- CrEuO3 (Pnma): r2SCAN+U formation energy -2.9 eV/atom
- VO (C2/m): HSE formation energy -2.5 eV/atom [experimental value: VO (Fm-3m): formation enthalpy -432 kJ/mol (298 K)]
- Sc3Co2F15 (Pm): r2SCAN+U largest atomic moment 3.14 μB, magnetisation 0.00 T, lead of parallel spins over the best other order -91 meV per magnetic atom
- PbSb (Fm-3m): optB86b-vdW formation energy 0.1 eV/atom
- Ge2SeS3 (I-42d): HSEsol computed least direct gap 3.64 eV, density 1.86 g/cm³, energy above competing phases 15 meV/atom
- Cd (P-3m1): PBEsol, harmonic lowest optical phonon at Γ (negative if imaginary) by PBEsol 21 cm⁻¹, highest phonon at Γ without the LO shift by PBEsol 94 cm⁻¹, lowest phonon among the waves that double the cell (negative if imaginary) by PBEsol 7 cm⁻¹, most imaginary phonon (negative, or 0 if there is none) by PBEsol 0 cm⁻¹, top of the phonon spectrum by PBEsol 149 cm⁻¹, mean phonon frequency by PBEsol 78 cm⁻¹
- GaAuHg2O4 (P2/m): r²SCAN computed least direct gap 0.95 eV
- ScFe2Ge2 (I4/mmm): GGA-PBE magnetic moment 0.0 μB/atom